{"formula": "Ga3In5Te3Se5", "sg": "No. 1", "case": "neutral missing tellurium atom (V_Te) (site 3 of 3), supercell size: 32 atoms", "xc": "HSE06+D3(BJ)", "calculated max. energy gap near E_F [eV]": 0.764, "calculated HOMO-LUMO gap [eV]": 0.764}
{"formula": "CdCsCl2Br", "sg": "No. 123", "case": "substitutional sulfur impurity at the chlorine site (S_Cl), 1 of 12 replaced", "xc": "PBEsol", "calculated max. energy gap near E_F [eV]": 0.477, "calculated HOMO-LUMO gap [eV]": 0.389}